With PET-MAD-S 1.6 (machine-learned potential), we obtain for CRu6Zr2 (Fm-3m, #225) a Voigt–Reuss–Hill shear modulus of 64.41 GPa, a Hill-averaged Young's modulus of 176.4 GPa, an elastic stiffness constant C11 of 259.6 GPa, an elastic stiffness constant C12 of 207.0 GPa, an elastic stiffness constant C44 of 115.5 GPa and a Poisson's ratio νH in the Hill approximation of 0.369.
With PBEsol, we obtain for Fe2CoMn3 (P2/m) (-1% biaxial strain in the (010) plane) a D(E) averaged from about 0.4 eV below to about 0.4 eV above EF of 1.268 states/eV per atom, a max. atomic spin moment ms of 1.122 μ_B, an energy relative to the unstrained structure of 4.068 meV atom⁻¹ and a mean in-plane stress σ∥ (positive = tensile) of -6.542 GPa.
With PET-MAD-S 1.6 (machine-learned potential), we obtain for Al3GaInSb5 (R3m, #160) (R3m configuration, 21% heteroatomic pairs) an elastic stiffness constant C44 of 21.87 GPa, a highest Γ-point phonon frequency of the simulation cell of 320.7 cm^-1, an energy difference ΔE with respect to the R3m arrangement having 14% dissimilar-atom pairs of -0.352 meV atom⁻¹, a Poisson's ratio νH in the Hill approximation of 0.279, an empirically predicted hardness HV of 3.780 GPa and a longitudinal wave velocity of the polycrystalline aggregate of 4.141 km s⁻¹.
With r2SCAN, we obtain for AsAuKRb (P2_1/m, #11) a ΔHf of -0.62 eV atom⁻¹.